Calculated properties

Formula  Space group  Functional  Remark  Mixing enthalpy with respect to R3m GaSe and R3m GaTe [meV/atom]
ordered GaTe0.5Se0.5  Pm, monoclinic  HISS+SOC  doubtful: it includes the strain energy of another functional's geometry  16.09
ordered GaTe0.25Se0.75  Pm, monoclinic  HSE06+D3(BJ)  doubtful: it includes the strain energy of another functional's geometry  17.56